Calculated properties

According to GGA-PBE, Mg2N4SiSn (space group Pm) (remark: doubtful: it includes the strain energy of another functional's geometry) has a mixing energy relative to MgSiN2 and MgSnN2 in the P3m1 structure of -5.150 meV per atom.